Within DFT (PBEsol), a neutral missing Ni atom (site 2 of 4) in Mg₃HfNi₈ (space group Cm, monoclinic) (36-atom supercell) is found to have an electronic density of states near the Fermi level (within about 0.4 eV) of 0.894 states/eV per atom.